When MgZrH4 (space group R-3m) is calculated with r2SCAN, the volume is 8.9 Å3/atom.